Calculated properties

Within PBE, face-centered cubic Au (remark: doubtful: the k-mesh, or the interpolation on it, may be too coarse) is found to have a DOS within ~0.4 eV of EF of 0.254 states/eV per atom.
An I_Te center in HfSiTe (space group P4/nmm) (1 in 8) was studied in r²SCAN+D3(BJ), where its DOS within ~0.4 eV of EF equals 0.222 states/eV per atom.
Within revPBE, Pb2GeSi5 (space group Cmm2) is found to have a DOS within ~0.4 eV of EF of 0.089 states/eV per atom.
Ti5CN4 (space group C2/m) was studied in MS2, where its DOS within ~0.4 eV of EF equals 0.359 states/eV per atom.
Within GFN1-xTB (tight binding), a neutral C_i center in R8 Ge (space group R-3) (32-atom cell) is found to have a DOS within ~0.4 eV of EF of 0.181 states/eV per atom.
Ag2HfSc (space group P4/mmm) was studied in rev-vdW-DF2, where its DOS within ~0.4 eV of EF equals 1.101 states/eV per atom.
Ti6BSn2 (space group P-62m) was studied in LDA, where its DOS within ~0.4 eV of EF equals 0.836 states/eV per atom.
Within PBE, AgCoSiGe (space group Pmc2_1) is found to have a DOS within ~0.4 eV of EF of 0.424 states/eV per atom.
An Au_Co center in Heusler Co2FeGe (1 in 16) was studied in SCAN, where its DOS within ~0.4 eV of EF equals 0.334 states/eV per atom, its degree of spin polarisation around EF equals -9.90 %, its M_tot per cell equals 48.93 μB and its largest local magnetic moment (spin contribution) equals 3.140 μB.
Within PBE, CeY2H9 (space group P-3m1) (remark: doubtful) is found to have a DOS within ~0.4 eV of EF of 0.450 states/eV per atom and a degree of spin polarisation around EF of 70.69 %.
A neutral V_Si center (next to 6 Pd and 3 Pt) in PdPtSi (space group P31m) (27-atom cell) was studied in PBE, where its DOS within ~0.4 eV of EF equals 0.360 states/eV per atom.
Within LDA, Ta2NbN3 (space group P-6) is found to have a DOS within ~0.4 eV of EF of 0.116 states/eV per atom.
Within LDA, a S_Br center in a sheet of Y2C2IBr (1 in 4) is found to have a DOS within ~0.4 eV of EF of 0.239 states/eV per atom.
shandite-type Ni3Sn2S2 (space group R-3m) was studied in PBE (remark: doubtful), where its DOS within ~0.4 eV of EF equals 0.485 states/eV per atom.
A Zn_Al center (site 2 of 5) in Al10TiNb (space group P312) (1 in 30) was studied in PBEsol, where its DOS within ~0.4 eV of EF equals 0.630 states/eV per atom.
Within PBE, a Ga_Co center in CoCsCl3 (space group P6_3/mmc) (1 in 6) (remark: doubtful) is found to have a DOS within ~0.4 eV of EF of 0.332 states/eV per atom and a degree of spin polarisation around EF of -99.22 %.
A neutral V_Cl center (next to 2 Ca and 2 Sn) in SnCa2PCl3 (space group P4/mmm) (28-atom cell) was studied in PBE+D3(BJ), where its DOS within ~0.4 eV of EF equals 0.118 states/eV per atom.
Within r2SCAN, W substituting for Sc (site 2 of 2) in Sc6CdIn (space group P-6m2) (1 in 18) (remark: doubtful: the average over energy may be far from the value at the Fermi level itself, and can even change the other way) is found to have a DOS within ~0.4 eV of EF of 1.071 states/eV per atom.
A Lu_La center in Rh2LaB2C (space group I4/mmm) (1 in 5) was studied in PBEsol, where its DOS within ~0.4 eV of EF equals 0.357 states/eV per atom.
A P_Se center in 1T-TaSe2 (under -3% of biaxial strain in the (0001) plane, 5.56% P) was studied in PBE+D3(BJ), where its DOS within ~0.4 eV of EF equals 0.396 states/eV per atom.
Within PBEsol, a neutral La interstitial in LaIrSi3 (space group I4mm) (25-atom cell) is found to have a DOS within ~0.4 eV of EF of 0.362 states/eV per atom.
Within PW91, Fe substituting for Ni in hexagonal NiSe (space group P63/mmc) (1 in 16) (remark: doubtful) is found to have a DOS within ~0.4 eV of EF of 0.737 states/eV per atom.
Within rVV10, Ta3HfTi4Si8 (space group Pmm2) is found to have a DOS within ~0.4 eV of EF of 0.597 states/eV per atom.
Within PBE, MoWN2 (space group P3m1) is found to have a DOS within ~0.4 eV of EF of 0.396 states/eV per atom.
A neutral V_Zr center in TiZrHfN3 (space group P3m1) (24-atom cell) was studied in PBE, where its DOS within ~0.4 eV of EF equals 0.316 states/eV per atom.
Within LDA, GeSi2C2Sn (space group P3m1) is found to have a DOS within ~0.4 eV of EF of 0.128 states/eV per atom.
Within LDA, Pt3Ti (space group Cmmm) (under -0.5% of biaxial strain in the (110) plane) is found to have a DOS within ~0.4 eV of EF of 0.553 states/eV per atom.
Within r2SCAN, an Au_Pt center (12-fold site) in HgPt5P (space group P4/mmm) (1 in 20) is found to have a DOS within ~0.4 eV of EF of 0.373 states/eV per atom.
Within LDA, an Ag_Mg center (site 2 of 2) in SnAlMg6 (space group P-6m2) (1 in 18) is found to have a DOS within ~0.4 eV of EF of 0.426 states/eV per atom.
Within PBE, CuMgO2 (space group I4_1/amd) is found to have a DOS within ~0.4 eV of EF of 0.339 states/eV per atom.
Within r2SCAN, a neutral C_i center in YMg (space group P-6m2) (24-atom cell) (remark: doubtful: the cells may differ in a second way, such as a distortion that only some of them made, so their differences needn't come from the stated change) is found to have a DOS within ~0.4 eV of EF of 1.061 states/eV per atom.
Within PBE, a P_C center in HfC (space group I4/mmm) (under +1% of biaxial strain in the (001) plane, 6.25% P) is found to have a DOS within ~0.4 eV of EF of 0.153 states/eV per atom.